Calculated properties

Within r2SCAN+rVV10 with HSE06 band edges, Mo on V's site in V2O5 in Cmcm is found to have an unpaired electron count at charge +1 of 0.00 and an unpaired electron count at charge 0 of 1.
The Ta$_\text{U}$ defect in potassium uranate in I4/mmm was studied in r2SCAN with HSE06 band edges, where its unpaired electron count at charge +1 equals 0.00, its unpaired electron count at charge 0 equals 1 and its unpaired electron count at charge -1 equals 0.00.
Within r2SCAN+rVV10 with HSE06 band edges, O on N's site in C4H6N8S2 in P21/c (site 4e at 0.07 0.72 0.49) is found to have an unpaired electron count at charge +1 of 0.00, an unpaired electron count at charge 0 of 1 and an unpaired electron count at charge -1 of 0.00.
Within r2SCAN with HSE06 band edges, the In$_\text{S}$ defect in Sc$_{3}$InS$_{6}$ in R3 (site 9b at 0.01 0.31 0.1) (remark: further charges may be stable) is found to have an unpaired electron count at charge +3 of 0.00, an unpaired electron count at charge +2 of 1 and an unpaired electron count at charge +1 of 0.00.